Crystal, System, Theory, Remark, Result
hydroxylated α-cristobalite SiO2(101) with 4.9 single silanols per nm², "reaction OH* + EtSH → SEt* + H2O (surface group's replacement), in-plane supercell area 1.63 nm²", ωB97M-V//r2SCAN+rVV10, not checked against measurements, forward reaction barrier from the adsorbed state 1.74 eV; saddle-point energy relative to the separated reactants 1.13 eV; reverse reaction barrier relative to the adsorbed product state 1.24 eV
clean Si(001)-2×1, "reaction BH3(g) → BH2* + H* (dissociative adsorption; BH2 goes to the As atom and H to the Si atom) at the two atoms of one dimer (bare Si and bare As), 2.36 nm² cell", RPBE//r2SCAN+rVV10, r2SCAN+rVV10 missed its lab check on barriers; a barrierless path may exist; a higher saddle may lie on the way; the adsorbed state is at another site; the saddle may be that of another motion, forward reaction barrier from the adsorbed state 1.15 eV
bare Cu(111) slab, "reaction C4H10N* → C4H9* + HN* at a full inhibitor layer of butylamine (bound by BuNH2 → C4H10N* + ½ H2; 6.1 per nm²), in-plane cell area 1.48 nm²", rev-vdW-DF2//r2SCAN+rVV10, r2SCAN+rVV10 missed its lab check on layers' densities and losses, activation barrier 2.08 eV
otherwise clean Si(001)-2×1 at ε∥ = −1.5%, "reaction SiH2Cl* → SiHCl* + H* (decomposition of an adsorbed fragment; the group's H moves to a surface Si atom that is three or more bonds from its site, and its Si atom bonds to a surface Si atom that is two bonds from its site) at the two atoms of one dimer (Si-SiH2Cl and Si-Cl), in-plane supercell area 2.29 nm²", RPBE//r2SCAN+rVV10, r2SCAN+rVV10 missed its lab check on barriers; a lower path may exist, activation energy 1.68 eV; activation energy of the reverse reaction 2.35 eV
"hydroxylated monoclinic HfO2(001), with 7.6 bridging OH per nm²", "reaction O-H* + AlMe3 → O-AlMe2* + CH4 (first ligand exchange), 1.06 nm² cell", rev-vdW-DF2//r2SCAN+rVV10, r2SCAN+rVV10 missed its lab check on barriers, barrier height ΔE‡ referenced to the adsorbed reactant state 0.41 eV; relative energy of the TS (separated reactants = 0) -1.13 eV; reverse barrier height measured from the adsorbed product state 1.36 eV
otherwise H-passivated Si(110) surface, "reaction GeCl2(g) → GeCl2* (addition to dangling bonds; the Ge atom bridges the two sites) at two bonded surface atoms (bare Ge and bare Ge), in-plane supercell area 1.25 nm²", HSE06-D3(BJ)//r2SCAN+rVV10 with a CCSD(T) cluster correction, r2SCAN+rVV10 missed its lab check on barriers; a barrierless path may exist, forward reaction barrier from the adsorbed state 0.20 eV; saddle-point energy relative to the separated reactants -0.62 eV; activation energy of the reverse reaction 0.44 eV
bare Mo(110) slab, "reaction [C4H9O3P]H* + MoOCl4 → [C4H9O3P]MoOCl3* + HCl at a full inhibitor layer of butylphosphonic acid (bound by BuPO3H2 → PC4H10O3* + ½ H2; 5.9 per nm²), less one molecule per cell,, in-plane cell area 1.54 nm²", r2SCAN+rVV10, "not checked against measurements; from a constrained structure, not a true saddle; its electronic state is in doubt; the adsorbed precursor is ionized, so this holds only at about one per cell; the reference layer relaxed to a lower form", transition-state energy relative to the adsorbed state 3.34 eV
clean rutile SnO2(110) surface, "ligand transfer O* + SO2Cl2 → O-SO2Cl* + Cl*, which hands Cl to a top Sn atom (originally bonded to 5 O), 1.29 nm² slab cell", HSE06-D3(BJ)//r2SCAN+rVV10, not checked against measurements; a higher saddle may lie on the way; sensitive to the slab's thickness; the barrier may be largely the molecule's release from another site, intrinsic barrier from the adsorbed state 1.38 eV; transition-state energy vs. reactants at infinite separation 0.11 eV; activation energy of the reverse reaction 2.78 eV; overall activation barrier (maximum energy increase from any state to a subsequent one) 1.38 eV
hydrogenated amorphous silicon carbonitride (SiCN:H) with 39% H (modelled as Si36N22C28H54), "reaction Si-C + HF → Si-F + H-C of one molecule with one Si-C bond, at the bond with the lowest transition state found", r2SCAN+rVV10, "barely checked against measurements; the glass is a bond-switching model; probably about 0.2 eV too low, to judge by coupled cluster on molecules", barrier to reaction from the molecule's energetically most favourable state beside the bond 0.56 eV
amorphous Si3N4 with 4.3 F and 4.3 NH per nm², "etch step (*N)3SiF + CHF3(g) → (*N)2SiF2 + *N(CHF2) (CHF3 breaking the Si-N back bond), at the Si that starts bonded to F at 1.58, N at 1.73, N at 1.77 and N at 1.80 Å, whose 1.73 Å bond breaks, 1.16 nm² cell", r2SCAN+rVV10, "this method missed its lab check on barriers; a lower path may exist; its edge-sharing tetrahedra may be unusually reactive; one patch of a glass that a learned potential made; one site of one small amorphous model; the surface is metastable, as it has a lower form", "ΔE‡ relative to the adsorbed reactants 3.06 eV; relative TS energy (separated reactants = 0) 2.72 eV; reverse barrier height 2.13 eV; overall reaction barrier, taken as the greatest climb from any state to one after it 3.06 eV"
a-Al2O3 (7.2 OH/nm²), "reaction O-H* + Mo(NtBu)2(NMe2)2 → O-Mo(NtBu)2(NMe2)* + HNMe2 (Mo(NtBu)2(NMe2)2 = bis(tert-butylimido)bis(dimethylamido)molybdenum) at a full inhibitor layer of aniline (bound by aniline + OH* → C6H6N* + H2O; 4.5 per nm²), in-plane cell area 1.11 nm²", optB88-vdW//r2SCAN+rVV10, "not checked against measurements; a surface atom is drawn up, over an unknown barrier; crowded by its periodic images; from a constrained structure, not a true saddle; one patch of a glass that a learned potential made; the slab has a lower form", transition-state energy relative to the adsorbed state 10.84 eV
bare TiN(100) slab, "reaction [C6H6N]* + Hf(NMe2)4 → NMe2* + [C6H6N]Hf(NMe2)3 (Hf(NMe2)4 = tetrakis(dimethylamido)hafnium) at a full inhibitor layer of aniline (bound by aniline → C6H6N* + ½ H2; 4.5 per nm²), in-plane cell area 1.78 nm²", rev-vdW-DF2//r2SCAN+rVV10, "not checked against measurements; from a constrained structure, not a true saddle; its electronic state is in doubt", transition-state energy relative to the adsorbed state 4.53 eV
"hydroxylated monoclinic ZrO2(-111), with 4.5 bridging OH per nm²", "reaction O-H* + InMe3 → O-InMe2* + CH4 (first ligand exchange), 1.33 nm² cell", HSE06-D3(BJ)//r2SCAN+rVV10, r2SCAN+rVV10 missed its lab check on barriers, barrier height ΔE‡ referenced to the adsorbed reactant state 0.87 eV; relative energy of the TS (separated reactants = 0) -0.65 eV; reverse barrier height measured from the adsorbed product state 1.79 eV; maximum rise in energy from any state to a later one on the full reaction and desorption profile 0.87 eV
AlN(0001) with three NH2 and one NH3 per four surface Al atoms, "reaction N-H* + Ru(PhEt)(Et-chd) → N-Ru(Et-chd)(PhEt·H)* (Ru(PhEt)(Et-chd) = (1-ethyl-1,4-cyclohexadiene)(ethylbenzene)ruthenium), in-plane cell area 1.00 nm²", optB88-vdW//r2SCAN+rVV10, r2SCAN+rVV10 missed its lab check on barriers; a lower path may exist; crowded by its periodic images; the polar slab has an unscreened field, transition-state energy relative to the adsorbed state 3.02 eV; E_TS − E(separated reactants) 1.86 eV
bare Ru(0001), "reaction RuO4 → RuO3* + O* at a full inhibitor layer of methanesulfonic acid (bound by MeSO3H → CH3SO3* + ½ H2; 5.7 per nm²), less one molecule per cell,, 1.57 nm² cell", rev-vdW-DF2//r2SCAN+rVV10, "not checked against measurements; from a constrained structure, not a true saddle; its electronic state is in doubt; the inhibitors move aside, over an unknown barrier", transition-state energy relative to the adsorbed state 0.88 eV
"hydroxylated hexagonal La2O3(0001), with 10.0 OH per nm²", "reaction O-H* + AlCl3 → O-AlCl2* + HCl (first ligand exchange), 1.20 nm² cell", r2SCAN+rVV10, this method missed its lab check on barriers; the saddle may be that of another motion, "barrier height with respect to an intermediate 1.36 eV; saddle-point energy relative to the separated reactants -2.86 eV; reverse barrier height with respect to an intermediate 1.09 eV; maximum uphill energy along the full pathway through desorption, from any state to any later one 1.80 eV"
adsorbate-free anatase TiO2(001), "etch step CH3F(g) → CH3 (on 1 O) + F (on 1 Ti) (CH3F breaking its C-F bond), 1.28 nm² slab cell", ωB97M-V//r2SCAN+rVV10, not checked against measurements; a higher saddle may lie on the way; the saddle covers only a later part of the step, intrinsic barrier from the adsorbed state 1.43 eV; transition-state energy vs. reactants at infinite separation 0.67 eV
otherwise H-covered 4H-SiC(000-1) with bilayer steps, "reaction SiF4(g) → SiF3* + F* (dissociative adsorption; SiF3 goes to the C atom and F to the Si atom) at an atom of a step's edge and a top atom bonded to it (bare Si and bare C), 2.62 nm² cell", r2SCAN+rVV10, this method missed its lab check on barriers; no saddle was found, activation energy from the start of the reaction path 0.00 eV
amorphous Na2Si2O5 network, "reaction Na-O + H2O → Na-OH + H-O of one molecule with one Na-O bond, for the bond that gave the lowest TS in the search", rev-vdW-DF2 on r2SCAN+rVV10 geometries, "barely checked against measurements; a learned potential made the glass; probably about 0.2 eV too low, to judge by coupled cluster on molecules; the search is unsure in glasses with a metal; not counting bonds whose product is barely a minimum", barrier to reaction from the molecule's energetically most favourable state beside the bond 0.56 eV
"GaN(0001), with OH on three in four of the top Ga atoms and H2O on the rest", "reaction O-H* + Hf(NMe2)4 → O-Hf(NMe2)3* + HNMe2 (first ligand exchange), in-plane supercell area 1.05 nm²", rev-vdW-DF2//r2SCAN+rVV10, r2SCAN+rVV10 missed its lab check on barriers; a barrierless path may exist; a lower path may exist; the polar slab has an unscreened field, forward reaction barrier from the adsorbed state 0.39 eV; saddle-point energy relative to the separated reactants -0.47 eV
H-passivated Ge(001)-(2×1), "reaction H* + H* → H2(g) (recombinative desorption; both atoms leave one Ge atom) with both atoms from the first of two neighbouring top atoms that aren't dimerised (GeH-H and GeH-H), in-plane supercell area 2.56 nm²", r2SCAN+rVV10, this method missed its lab check on barriers, activation energy 1.66 eV; reverse reaction barrier relative to the adsorbed product state 0.64 eV
"clean Si0.75Ge0.25(001)-(2×1) surface, pseudomorphically strained to Si (−1.0% strain)", "reaction GeH4(g) → GeH3* + H* (dissociative adsorption; GeH3 goes to the Ge atom and H to the Si atom) at the two atoms of one dimer (bare Si and bare Ge), in-plane supercell area 2.36 nm²", RPBE//r2SCAN+rVV10, r2SCAN+rVV10 missed its lab check on barriers; one random arrangement of the alloy; other bonds change too, forward reaction barrier from the adsorbed state 0.32 eV; saddle-point energy relative to the separated reactants 0.40 eV; effective energy barrier (largest climb from any state to any later state on the path) 0.40 eV
amorphous InGaZnO4 network, "reaction In-O + H2O → In-OH + H-O of one molecule with one In-O bond, at one 2.27 Å bond picked as typical, with the attacked In bonded to 6 O, and the leaving O to 2 Ga, 1 Zn and 1 In at angles of 95°, 96° and 96° to the bond", PBE0-D3(BJ) on r2SCAN+rVV10 geometries, "barely checked against measurements; a learned potential made the glass; other bonds change too; probably about 0.2 eV too low, to judge by coupled cluster on molecules; the search is unsure in glasses with a metal; includes the molecule's move from another atom, where it may react more easily; the attacked bond doesn't fully break; a higher saddle may lie on the way", barrier to reaction from the molecule's energetically most favourable state beside the bond 1.05 eV
"amorphous SiBCN (hydrogen content 8 at.%, cell composition Si28B24N54C8H10)", "reaction Si-N + H2O → Si-OH + H-N of one molecule with one Si-N bond, for the bond that gave the lowest TS in the search", PBE0-D3(BJ) on r2SCAN+rVV10 geometries, "barely checked against measurements; the glass is a bond-switching model; this glass's gap and easiest reactions may be those of defects; probably about 0.2 eV too low, to judge by coupled cluster on molecules; the molecule may have easier ways to react", barrier to reaction from the molecule's energetically most favourable state beside the bond 0.23 eV
uncovered W(110) surface, "reaction Br* + H* → HBr (ligand's removal by adsorbed hydrogen; following HBr → Br* + H*), in-plane supercell area 1.13 nm²", rev-vdW-DF2//r2SCAN+rVV10, not checked against measurements; no saddle was found, activation energy 2.91 eV